DFT results

Crystal & Symmetry & System & Theory & Result \\
\hline
AlCdBa & I4/mmm, #139 & in the unit cell of BaMgAl & PBEsol & lowest optical phonon frequency at Γ (imaginary shown as negative) 61.85 cm^-1 \\
B11 TiAu & P4/nmm & - & LAK & electronic density of states near the Fermi level (within about 0.2 eV) 0.480 states/eV per atom; mean magnitude of the group velocity on the Fermi surface 4.350 10⁵ m/s \\